DFT results

According to r²SCAN+D3(BJ)-ATM, neutral H_i in Be2La2O5 (space group C2/c, no. 15) (36-atom supercell, elemental reference states) has a formation energy of 2.12 eV.
At the PBEsol level, neutral v_Al (site 3 of 3) in GaAl4B3P8 (space group Cm, no. 8) (32-atom supercell, elemental reference states) (remark: doubtful: the cell, or its vacuum, may be too small for this result) shows a formation energy of 2.37 eV.
According to r²SCAN+rVV10, neutral H_i in ScGa3Al3N7 (space group Cm, no. 8) (42-atom supercell, elemental reference states) (remark: doubtful: it includes the strain energy of another functional's geometry) has a formation energy of 2.43 eV.
At the r²SCAN level, a neutral O interstitial in NiAl (space group I41/amd) (36-atom cell, Ni-rich) shows a formation energy of -0.58 eV.